- MoV₁₁ in No. 71: SevenNet-l3i5 (machine-learned potential) bulk modulus 184 GPa
- Ba2AuGa3Al4 in P-4m2, neutral Al-on-Ga antisite (4-fold site), 30-atom cell: DFT-PBEsol density of states within about 0.4 eV of the Fermi level 0.357 states/eV per atom
- Ti2Ir6B in Fm-3m, Sc substituting for Ti, 1 in 8: revTPSS density of states within about 0.4 eV of the Fermi level 0.356 states/eV per atom
- PtTi₆Ge₂ (101̄0) in No. 189, t_film = 18.6 Å: r2SCAN+SOC density of states within about 0.2 eV of the Fermi level 1.076 states/eV per atom
- ZnCd₂Mg₂S₅ in No. 44: MACE-MPA-0+D3(BJ) (machine-learned potential) shear modulus (Hill average) 18.05 GPa, Young's modulus (Hill average) 49.39 GPa, Poisson's ratio (Hill average) 0.368, longitudinal speed of sound in a polycrystal 4.883 km/s, transverse speed of sound in a polycrystal 2.232 km/s, elastic Debye temperature 263.8 K
- Sn7Ge5Si4 in P1, neutral Sn-on-Ge antisite (next to 1 Ge and 3 Sn), 32-atom cell: CAM-B3LYP calculated widest gap near the Fermi level 1.688 eV, calculated gap between filled and empty levels 1.688 eV
- α-tellurium(IV) oxide in No. 92: DFT-r2SCAN shear modulus (Hill average) 19.38 GPa, Young's modulus (Hill average) 50.32 GPa, elastic constant C11 53.41 GPa, elastic constant C12 49.53 GPa, elastic constant C13 18.78 GPa, elastic constant C33 93.50 GPa; vs lab value: shear modulus = 19 GPa (paratellurite, 298 K, isotropic average), Young's modulus = 45 GPa, C11 = 56 GPa (paratellurite, single crystal, 293 K), C12 = 51 GPa (paratellurite, single crystal, constant electric field), C13 = 21.2 GPa (paratellurite, 298 K), C33 = 106 GPa (tetragonal, single crystal)
- Ti12PtIn3 in P4/mmm, neutral Ti vacancy (site 4 of 5), 32-atom cell, from the pure elements: DFT-r2SCAN formation energy 1.62 eV
- Y6PdBi2 in P-62m, (10-10) surface, 21.7 Å film: DFT-PBEsol surface energy 0.97 J/m²
- Al₄CuAg₂Ir in No. 156, iridium-site gold, on 1 of 4 sublattice sites: rev-vdW-DF2 density of states within about 0.4 eV of the Fermi level 0.218 states/eV per atom
- Cr₆YGe₆ in No. 191: DFT-HSE06 density of states within about 0.4 eV of the Fermi level 0.409 states/eV per atom
- chalcopyrite-type zinc germanium diphosphide, zinc-site niobium, on 1 of 8 sublattice sites: DFT-r2SCAN (remark: doubtful) net spin moment of the cell 0.997 μB
- Ir₂Ba in No. 212, neutral iridium-site vacancy, 24-atom simulation cell, Ir-rich chemical potentials: AM05 (remark: doubtful: it includes the strain energy of another functional's geometry) formation energy 3.05 eV
- MoOBrCl3 in P1: r2SCAN+rVV10 energy of mixing from MoOBr4 and MoOCl4 in the I4 structure 1.633 meV/atom
- Sn5S8Se2 in C2/m, sheet, 1 layer: r2SCAN+D3(BJ) (remark: doubtful) electron effective mass 0.42 electron masses
- ZrMo2SiC4 in P3m1: DFT-HSE06 density of states within about 0.2 eV of the Fermi level 0.248 states/eV per atom